Computed values

amorphous mixed oxide of indium, gallium and zinc in the atomic proportions 3:1:2, Ga atom (bonded to 4 O; 3.25 Å from the defect) at an O vacancy (charge 0; the missing O was bonded to 1 In, 1 Ga and 2 Zn; nearest metals Ga at 1.7 Å, Zn at 1.8 Å, Zn at 1.9 Å, In at 2.6 Å and Ga at 3.3 Å); r²SCAN (remark: not checked against measurements; a learned potential made the glass; with the core hole its sign may differ); Ga 1s binding energy shift in the initial-state approximation, relative to the Ga mean in the pristine film: 0.11 eV; initial-state ΔBE(Ga 1s) vs. the same atom without the defect: 0.17 eV
gaseous GeH3; PBE0-D3(BJ); dipole moment: 0.02 D; HOMO eigenvalue: -6.28 eV; computed energy difference between the LUMO and the HOMO: 3.50 eV; zero-point correction: 52.6 kJ mol⁻¹; standard molar entropy S°_m(298 K): 230 J/(mol K); harmonic ν̃ of the most intense IR band: 2142 cm^-1
bare TiN(100), reaction Ru(chd)(CO)3 → Ru(chd)(CO)2* + CO* (Ru(chd)(CO)3 = tricarbonyl(1,3-cyclohexadiene)ruthenium), 1.16 nm² cell; r²SCAN+rVV10 (remark: not checked against measurements); reaction energy before product desorption, relative to the separated reactants, with the surface annealed: -1.57 eV
gas-phase reaction AsH2(nPr) → AsH2 + nPr; a collision-limit estimate on PBE0-D3(BJ) (remark: not checked against measurements); maximum possible log10 k∞ at 200 °C, k∞ in s⁻¹: -8.4; maximum possible log10 k∞ at 300 °C, k∞ in s⁻¹: -3.6; maximum possible log10 k∞ at 400 °C, k∞ in s⁻¹: -0.2
4H-SiC, (Mg_Si + Vac_C) complex, hk pair with h on the Si sublattice and k on the C sublattice, net magnetic moment 1 μB when the charge is +1 and 0 μB when it is 0; HISS (remark: such values missed their lab check); Franck–Condon energy EFC in final charge state +1, from the ground-state geometry of initial charge state 0: 0.46 eV; S (q = +1, from the q = 0 geometry): 7.2; energy of the effective phonon mode at charge +1, 1D configuration coordinate for the +1/0 transition: 57 meV; Franck–Condon energy EFC in final charge state 0, from the ground-state geometry of initial charge state +1: 0.53 eV; S (q = 0, from the q = +1 geometry): 7.7; energy of the effective phonon mode at charge 0, 1D configuration coordinate for the +1/0 transition: 63 meV
atomic P adlayer on Al-terminated θ-CuAl2(001), 1.46 nm² surface supercell; r²SCAN+rVV10//rev-vdW-DF2 (remark: not checked against measurements; lies above a mixture of thinner and denser layers in rev-vdW-DF2); average formation energy per adsorbed species at 2.7 per square nanometre, relative to PH3 and H2 in the gas phase: -1.50 eV
polar orthorhombic (Pca21) Hf0.5Zr0.5O2 with Al on 12.5% of the cation sites and F on 6.25% of the anion sites, zero stress, single Hf14Zr14Al4O60F4 SQS, homogeneous polarization switching via Pbcm, O ions crossing the cation planes; HSE06 on r²SCAN+rVV10 geometries (remark: not checked against measurements; a more distorted form of the stress-free polar phase is lower); switching barrier Eb: 192.3 meV per formula unit
amorphous mixed oxide of indium, gallium and zinc in the atomic proportions 2:1:3, Zn atom (bonded to 4 O at 1.93 to 2.10 Å), undefected host, quenched structure no. 2; r²SCAN (remark: such values missed their lab check; a learned potential made the glass; the sign means little, as η is near 1); C_Q(⁶⁷Zn): -18.7 MHz; EFG tensor asymmetry: 0.94